First-principles data

r²SCAN+rVV10 with HSE06 band edges run on bilayer with ZrSSe on top of PdSe2 finished: electron barrier from PdSe2 into ZrSSe = -1.137 eV
r²SCAN+rVV10 with HSE06 band edges run on bilayer with HfSe2 on top of PtTeSe finished: electron barrier from PtTeSe into HfSe2 = -0.222 eV
r²SCAN+rVV10 with HSE06 band edges run on bilayer with WSeS on top of GaSe finished: electron barrier from GaSe into WSeS = -0.635 eV
r²SCAN+rVV10 with HSE06 band edges run on bilayer with WSeS on top of Mo0.75W0.25Te2 finished: electron barrier from Mo0.75W0.25Te2 into WSeS = -0.271 eV
r²SCAN+rVV10 with HSE06 band edges run on bilayer with GaS on top of phosphorene finished: electron barrier from phosphorene into GaS = 0.319 eV
r²SCAN+rVV10 with HSE06 band edges run on bilayer with WSi2N4 on top of SnSb2Te4 finished: electron barrier from SnSb2Te4 into WSi2N4 = 1.397 eV
r²SCAN+rVV10 with HSE06 band edges run on bilayer with PtS2 on top of MoO3 (remark: unreliable, as it has next to no gap) finished: electron barrier from MoO3 into PtS2 = 2.162 eV
r²SCAN+rVV10 with HSE06 band edges run on bilayer with In2Se3-oct on top of SiH (remark: unreliable, as it has next to no gap) finished: electron barrier from SiH into In2Se3-oct = -2.582 eV
r²SCAN+rVV10 with HSE06 band edges run on bilayer with Sb2Te3 on top of ZrNCl finished: electron barrier from ZrNCl into Sb2Te3 = 0.069 eV
r²SCAN+rVV10 with HSE06 band edges run on bilayer with MoTeSe on top of PtTeS finished: electron barrier from PtTeS into MoTeSe = 0.927 eV
r²SCAN+rVV10 with HSE06 band edges run on bilayer with PtSTe on top of WSe2 finished: electron barrier from WSe2 into PtSTe = -0.240 eV
r²SCAN+rVV10 with HSE06 band edges run on bilayer with SnS2 on top of MoSeS finished: electron barrier from MoSeS into SnS2 = -0.552 eV
r²SCAN+rVV10 with HSE06 band edges run on bilayer with Mo0.25W0.75Te2 on top of WSSe finished: electron barrier from WSSe into Mo0.25W0.75Te2 = -0.295 eV
r²SCAN+rVV10 with HSE06 band edges run on bilayer with HfSeS on top of MoTe2 finished: electron barrier from MoTe2 into HfSeS = -0.936 eV
r²SCAN+rVV10 with HSE06 band edges run on bilayer with MoSeS on top of MoTeSe finished: electron barrier from MoTeSe into MoSeS = -0.150 eV
r²SCAN+rVV10 with HSE06 band edges run on bilayer with MoS2 on top of WSi2N4 finished: electron barrier from WSi2N4 into MoS2 = -1.183 eV
r²SCAN+rVV10 with HSE06 band edges run on bilayer with phosphorene on top of TiNBr (remark: unreliable, as it has next to no gap) finished: electron barrier from TiNBr into phosphorene = 0.906 eV
r²SCAN+rVV10 with HSE06 band edges run on bilayer with PtTeSe on top of SiH finished: electron barrier from SiH into PtTeSe = -1.870 eV
r²SCAN+rVV10 with HSE06 band edges run on bilayer with WSeTe on top of SnSe2 (remark: unreliable, as it has next to no gap) finished: electron barrier from SnSe2 into WSeTe = 1.518 eV
r²SCAN+rVV10 with HSE06 band edges run on MoSeS on MoSSe finished: electron barrier from MoSSe into MoSeS = -0.677 eV
r²SCAN+rVV10 with HSE06 band edges run on WSeS on MoTe2 finished: electron barrier from MoTe2 into WSeS = -0.246 eV
r²SCAN+rVV10 with HSE06 band edges run on bilayer with SnS on top of GeS finished: electron barrier from GeS into SnS = 0.092 eV
r²SCAN+rVV10 with HSE06 band edges run on ZrNCl on SbI3 finished: electron barrier from SbI3 into ZrNCl = -0.490 eV
r²SCAN+rVV10 with HSE06 band edges run on bilayer with MoSe2 on top of GeSe finished: electron barrier from GeSe into MoSe2 = -0.602 eV
r²SCAN+rVV10 with HSE06 band edges run on bilayer with WS2 on top of Mo0.5W0.5Se2 finished: electron barrier from Mo0.5W0.5Se2 into WS2 = -0.115 eV
r²SCAN+rVV10 with HSE06 band edges run on MoSTe on GaS finished: electron barrier from GaS into MoSTe = 0.262 eV
r²SCAN+rVV10 with HSE06 band edges run on bilayer with SnS on top of HfSeS finished: electron barrier from HfSeS into SnS = 1.540 eV
r²SCAN+rVV10 with HSE06 band edges run on bilayer with HfSeS on top of ZrSeS finished: electron barrier from ZrSeS into HfSeS = 0.138 eV
r²SCAN+rVV10 with HSE06 band edges run on SnS on BiI3 finished: electron barrier from BiI3 into SnS = 1.633 eV
r²SCAN+rVV10 with HSE06 band edges run on bilayer with MoSeTe on top of ZrS2 (remark: unreliable, as it has next to no gap) finished: electron barrier from ZrS2 into MoSeTe = 1.217 eV
r²SCAN+rVV10 with HSE06 band edges run on bilayer with GeS on top of PtSTe finished: electron barrier from PtSTe into GeS = 0.672 eV
r²SCAN+rVV10 with HSE06 band edges run on bilayer with SnS2 on top of CdI2 finished: electron barrier from CdI2 into SnS2 = -1.368 eV